Calculated properties

| Compound | Symmetry | System | Method | Remark | Result |
|---|---|---|---|---|---|
| Hf2Pt2InSb | I-42d | (110) surface, 6.7 Å film | HSE06 | - | work function 4.3 eV |
| BaScAs(101) | P4/nmm, #129 | 4.0-Å-thick slab | optB88-vdW | doubtful: it includes the strain energy of another functional's geometry | surface energy 0.7 J/m² |
| Au3AgBi2In2 | Pmmm, #47 | - | HISS | doubtful: the cell and its end members may not have kept one structure | energy of mixing from Au3Ag3In2 and Au3Bi3In2 in the Pmmm structure 43.24 meV/atom |
| YScCu2O4 | P-3m1 | H substituting for O (site 2 of 2), 1 in 16 | r2SCAN | - | lattice constant a 3.414 Å; lattice constant c 11.12 Å; mean distance from the doped site to its nearest neighbour 1.504 Å; change in volume per atom -0.059 % |
| Hf2Zr2S7Se | Cm | sheet, 1 layer | HSE12 | doubtful: the k-mesh, or the interpolation on it, may be too coarse | electron affinity 4.9 eV |
| SrCuAs | - | (11-20)-oriented film, thickness ≈ 8 Å, indices referred to the ordered cell, P substituted for the outermost As | HISS | - | electron affinity 2.4 eV |
| TaPt2 | I4/mmm | - | PET-MAD-S 1.6 (machine-learned potential) | - | elastic constant C44 92.64 GPa; Poisson's ratio (Hill average) 0.387 |
| InSb2Se3 | P-3m1, #164 | - | HSE06+D3(BJ) | - | calculated gap between filled and empty levels 0.000 eV |